First-principles data

We ran rev-vdW-DF2 on Al(C2H5)3Br adsorbed on Al/Sc-terminated Al3Sc(111) and found that its minimum bond length from adsorbed-species bromine to surface scandium is 2.78 angstrom, its minimum bond length from adsorbed-species bromine to surface aluminum is 2.80 angstrom, its minimum bond length from adsorbed-species carbon to surface scandium is 2.75 angstrom, its intramolecular Al–Br bond length of the adsorbed species is 2.83 angstrom, its length of the longest Al-C bond within the adsorbed species is 2.02 angstrom and its r(C–C) within the adsorbate is 1.54 angstrom.